{"compound": "O vacancy near the o-Hf0.5Zr0.5O2(100)/a-Al2O3 interface", "system": "2.1 Å into the orthorhombic Hf0.5Zr0.5O2 from interface 1, total charge 0, reaction: among the atoms of the O vacancy + H2, a step that breaks Zr-H, Hf-H and Al-O and forms Zr-H, Hf-O and O-H", "method": "HSE06 hybrid DFT", "remark": "one path at one site in one model; not checked against measurements", "initial-state energy on the reaction path, measured from the bare neutral site and isolated H2 [eV]": -0.81}
{"compound": "interstitial O in amorphous In-Zn oxide (In:Zn = 5:1)", "system": "at a site where it rests at charge 0 as a peroxide ion, with O bonded to In at 2.12 Å, In at 2.19 Å, and O bonded to In at 2.18 Å, In at 2.42 Å", "method": "DD-PBE0", "remark": "a learned potential made the glass; not checked against measurements, and a related check on crystals missed; one site in one model", "transition level (0/-2) below Ec [eV]": 0.59}
{"compound": "β-Si3N4(0001) (NH2: 6.0 nm⁻², NH: 6.0 nm⁻²)", "system": "band of the Si-N stretch of NH2 bonded to Si (mixed with the rock of CH3 bonded to Si; one mode per cell) at the reacting site after the step N-H* + SiMe3Cl → N-SiMe3* + HCl, 1.5 nm² surface cell", "method": "DFT (PBEsol)", "remark": "the product may have lower forms", "avg. bond length (stretching bonds) [Å]": 1.726}
{"compound": "α-cristobalite SiO2(101) with 4.9 single silanols per nm²", "system": "reaction O-WCl4* + H2S → O-WCl3(SH)* + HCl (co-reactant's ligand exchange; following O-H* + WCl5 → O-WCl4* + HCl; the grafted W is bonded to one O and one OH of the surface), 1.63 nm² cell", "method": "transition-state theory on HSE06-D3(BJ)//r2SCAN+rVV10 with a ωB97M-V cluster correction", "remark": "r2SCAN+rVV10 missed its lab check on barriers; the products lie above the transition state; the saddle may be that of another motion", "log₁₀ of the first-order rate constant for reaction from the adsorbed state, in s⁻¹, at 300 °C": 6.6, "log₁₀ of the first-order rate constant for reaction from the adsorbed state, in s⁻¹, at 400 °C": 7.6}
{"compound": "otherwise clean Ge(001)-2×1", "system": "reaction H* + H* → H2(g) (recombinative desorption) at facing atoms of two dimer rows (Ge-H and Ge-H), 2.56 nm² cell", "method": "transition-state theory on RPBE//r2SCAN+rVV10", "remark": "r2SCAN+rVV10 missed its lab check on barriers", "log k (base 10, s⁻¹), 300 °C": 0.8, "log k (base 10, s⁻¹), 400 °C": 2.7, "log k (base 10, s⁻¹), 500 °C": 4.1}
{"compound": "the reaction SiH3N(CH3)2* → SiH2N(CH3)2* + H* on Si-terminated tetragonal WSi2(112) precovered with 6.4 Br per nm²", "system": "1.24 nm² cell", "method": "optB88-vdW//rev-vdW-DF2", "remark": "the same calculation in rev-vdW-DF2 missed its lab check on clean surfaces' barriers; the surface itself rearranges; the layer has a lower arrangement that the search missed; the layer rearranges into a higher form than its reference, and a lower one may exist; DFT didn't follow the whole path", "activation barrier relative to the adsorbed reactant [eV]": 1.20}
{"compound": "silicon vacancy close to the interface between an Al2O3 overlayer and 4H-SiC(0001)", "system": "z = 5.9 Å on the 4H-SiC side of interface 1 (Si-face (0001) 4H-SiC against Al2O3), bonded to 4 C atoms", "method": "HSE06 hybrid DFT", "remark": "one site in one model; this method missed its lab check", "vertical -1 → -2 trap level referenced to the VBM of 4H-SiC [eV]": 2.77, "lattice relaxation energy following the vertical -1 → -2 transition [eV]": 0.35, "vertical -2 → -1 trap level referenced to the VBM of 4H-SiC [eV]": 2.05, "lattice relaxation energy following the vertical -2 → -1 transition [eV]": 0.37, "mass-weighted displacement ΔQ between charge states -1 and -2 [amu^½ Å]": 0.9}
{"compound": "cleavage of the V–O bond by aqueous HF2⁻ in the VO(OH)2-OVO(OH)2 cluster model of V2O5", "system": "pathway with the entering group first bound to the metal, at 1 M etchant with 3 more explicit waters", "method": "ωB97M-V/C-PCM//B3LYP-D4", "remark": "this method missed its lab check; in ωB97M-V/SMD it lies below a neighboring minimum, so is no barrier from that side; includes the metal's uptake of water; the metal may hold too few waters; forms with a further bridge, which can be much lower, were left out", "G_rel of the 3rd TS (H transfer, T = 25 °C, zero at separated reactants) [kJ/mol]": -0.5}
{"compound": "crystalline GaSb (F-43m) containing 6.25 Ge_Ga impurities per hundred Ga sites (1.1×10²¹ cm⁻³)", "system": "non-SOC calculation, ordered array of charge-neutral dopants, undoped r2SCAN+rVV10 cell parameters", "method": "LAK on r2SCAN geometries", "remark": "not checked against measurements", "energy of the lowest split conduction-band-edge level in the doped crystal relative to the undoped edge [eV]": -0.302, "spectral weight of the lowest level of the split conduction band edge [%]": 77, "E(2nd-lowest split CBM level, doped) − E_CBM(undoped) [eV]": 0.266, "unfolded spectral weight of the second-lowest component of the split conduction band minimum [%]": 19}
{"compound": "a Ga dangling bond (backed by two As and one O) near the interface of Al2O3 on cation-terminated In0.5Ga0.5As(001)", "system": "0.5 Å into the In0.5Ga0.5As from interface 2, the lower cation-terminated (001) face of In0.5Ga0.5As against Al2O3, total charge 0, reaction: among the atoms of Ga-H + H′2, a step that breaks In-H and H-H and forms Ga-H, In-O and H-H", "method": "r2SCAN meta-GGA", "remark": "one path at one site in one model; the reactants have a lower arrangement; not checked against measurements", "energy of the reaction's starting structure, taking the isolated uncharged passivated site plus H2 in vacuum as zero [eV]": 0.67}
{"compound": "N2H4 adsorbate on Rh(111) precovered with ethylcyclopentadienyl at an areal density of 1.9 nm⁻²", "system": "supercell area of 1.57 nm²", "method": "RPBE//rev-vdW-DF2", "remark": "the same calculation in rev-vdW-DF2 missed its lab check on clean surfaces; the clean surface's cell may differ in width", "adsorption energy difference from the bare surface (positive if weaker) [eV]": 0.00}
{"compound": "N out-diffusion at the Si/Ti-terminated Ti5Si3(0001) surface", "system": "nitrogen at 2.1 atoms per nm², moving from its lowest energy minimum at depths of 2.15 to 4.3 Å to its lowest at depths up to 2.15 Å", "method": "BEEF-vdW on rescaled rev-vdW-DF2 geometries", "remark": "not checked against measurements", "overall ΔE‡ (no ZPE correction) [eV]": 3.23}
{"compound": "GaN (gallium(III) nitride)", "system": "Fe_Ga–Li_i, charge 0, spin 2, about Cs symmetry, nucleus: Ga with 4 N at 1.92 to 1.95 Å, 3.01 Å from the atom with the most spin", "method": "HSE06 hybrid DFT", "CQ(⁶⁹Ga) [MHz]": -7.03, "asymmetry parameter η": 0.03, "local spin population from Voronoi analysis [electrons]": 0.008, "l = 0 projected spin population in the atom's PAW sphere [electrons]": 0.002, "PAW-sphere p spin population of the atom [electrons]": 0.003, "atomic d spin population ρd (PAW sphere) [electrons]": 0.003}
{"compound": "Ta(110) with 4.9×10¹⁴ Cl/cm² on its terrace", "system": "etch step *TaCl2 + *Cl → TaCl3(g) (the Ta is an adatom, and takes Cl from the terrace), 1.23 nm² supercell", "method": "r2SCAN+rVV10", "interatomic Ta-Cl distance in the activated complex (bond made by the reaction) [Å]": 3.07, "ν_imag of the transition state (lower bound) [cm^-1]": 57}
{"compound": "InGaZnO4", "space_group": "P2/m", "system": "Zn on Ga's site next to a vacancy of O, Ga and Zn ordered in rows, charge 0, spin 1/2, on the O site with 2 Ga and 2 Zn at a mean 1.99 Å, about Cs symmetry, nucleus: Ga with 5 O at 1.86 to 2.17 Å, 3.35 Å from the atom with the most spin, mean of 2 alike", "method": "HSE06 hybrid DFT", "remark": "this charge is never the stable one", "CQ(⁶⁹Ga) [MHz]": 10.6, "asymmetry parameter η": 0.24, "local spin population from Voronoi analysis [electrons]": 0.002, "l = 0 projected spin population in the atom's PAW sphere [electrons]": 0.002, "PAW-sphere p spin population of the atom [electrons]": 0.001}
{"compound": "PbZrO3", "space_group": "Pbam", "system": "interstitial Ag, with the pure elements as reservoirs", "method": "rev-vdW-DF2 with HSE06 band edges", "remark": "a lower state may be missing; not checked against measurements", "formation energy ΔEf with the Fermi level at the center of the bandgap [eV]": 2.36, "energetically most favorable charge state, Fermi level halfway between VBM and CBM [e]": 1}
{"compound": "a 2-atom Ti cluster on monolayer 1T-PtSe2", "system": "lowest form found, including any reaction with the surface", "method": "r2SCAN+rVV10", "remark": "an atom lies within the surface; it reacts with the surface, and a lower structure may well be missing", "minimum Ti–Ti distance within the cluster [Å]": 2.91, "nearest-neighbour distance to surface Se [Å]": 2.35, "cluster net charge from Bader analysis [e]": 3.29, "net spin magnetisation of the cluster by Hirshfeld partitioning [μ_B]": 0.0, "cluster–support adhesion energy, E_adh (gas-phase cluster fixed in the adsorbed geometry as reference, positive for binding) [eV]": 10.11}
{"compound": "amorphous In-Zn oxide (In:Zn = 1:2)", "system": "O atom (neighbours Zn at 1.95 Å (which has 4 O), In at 2.06 Å (5 O), In at 2.13 Å (4 O); 2.65 Å from the defect) at an O vacancy holding two H (charge 0; as two H on metals; the missing O was bonded to 2 In and 2 Zn; nearest metals Zn at 1.9 Å, In at 2.4 Å, Zn at 2.6 Å, In at 2.8 Å and Zn at 3.0 Å)", "method": "LAK on r2SCAN geometries", "remark": "such values missed their lab check; a learned potential made the glass; the sign means little, as η is near 1", "C_Q(¹⁷O) [MHz]": 3.31, "electric field gradient asymmetry parameter": 0.94}
{"compound": "free-standing (111) slab of monoclinic (P21/c) ZrO2 with 5 cation layers", "system": "double-sided HCl adsorption, 3 per side per 49 Å² cell", "method": "r2SCAN+rVV10", "remark": "not checked against measurements; sensitive to the arrangement of H; the k-mesh can miss a band edge", "χ (bulk CBM, two-surface average) [eV]": 4.91}
{"compound": "hydroxylated wurtzite ZnO(0001) (5.6 bridging OH/nm²)", "system": "surface Zn atom (bonded to 3 O, and to O of the adsorbate; 1.3 Å below the adsorbate-free surface's top heavy atom) beside the adsorbed product of the step O-H* + Sn(OMe)4 → O-Sn(OMe)3* + MeOH, coverage 0.92 × 10¹⁴ cm⁻²", "method": "r2SCAN ΔSCF on r2SCAN+rVV10 geometries", "remark": "its lab check passed, but had no case like this; the slab has an unscreened polarization field; the slab's own field lowers the top's lines by roughly 0.2 eV against the substrate's; its calibration, in a metal, may not carry over; the product may have lower forms", "Zn 2p3/2 BE (vs. E_vac of the adsorbate-free surface, one-point calibration to experiment) [eV]": 1024.38}
{"compound": "cleavage of hydrogen from surface-bound CH3CCH3, with CH3CCH2 and H both staying adsorbed, on Ni2Al3(10-11) terminated by aluminum", "method": "rev-vdW-DF2", "remark": "not checked against measurements", "reaction energy at infinite separation of the adsorbed species [eV]": 0.09}
{"compound": "bixbyite In2O3", "space_group": "Ia-3", "system": "vacancy of In next to a vacancy of O, on the In site with 6 O neighbours at a mean 2.19 Å, net spin 1 μB at charge +2 and 0 μB at charge +1", "method": "r2SCAN meta-GGA", "remark": "one charge is never the lowest (negative U); a lower electronic state was found; such values missed their lab check", "relaxation energy in charge state +2, from the equilibrium geometry of charge state +1 [eV]": 1.00, "Huang–Rhys factor S for relaxation in charge state +2 from the geometry of charge state +1": 30, "effective mode energy in charge state +2, one-dimensional +2/+1 configuration coordinate [meV]": 29, "relaxation energy in charge state +1, from the equilibrium geometry of charge state +2 [eV]": 1.18, "Huang–Rhys factor S for relaxation in charge state +1 from the geometry of charge state +2": 36, "effective mode energy in charge state +1, one-dimensional +2/+1 configuration coordinate [meV]": 29}
{"compound": "surface reaction RhCl3* → RhCl2* + Cl* over MnP-structured RhSi(011), Si-terminated, axes b < a < c, with a preadsorbed Rh density of 20.2 per nm²", "system": "supercell area of 1.58 nm²", "method": "harmonic transition-state theory on r2SCAN+rVV10//rev-vdW-DF2", "remark": "the same calculation in rev-vdW-DF2 missed its lab check on clean surfaces' barriers; the saddle is mainly another motion than the bond's breaking; may be too fast, as any rise to the separated fragments isn't counted", "log10 of the reactive sticking probability at 300 °C": 0.0}
{"compound": "amorphous In-Ga-Zn oxide (In:Ga:Zn = 2:1:3)", "system": "Zn atom (bonded to 5 O at 1.98 to 2.20 Å), defect-free, quenched sample 4", "method": "LAK on r2SCAN geometries", "remark": "such values missed their lab check; a learned potential made the glass", "⁶⁷Zn quadrupolar coupling constant C_Q [MHz]": -13.4}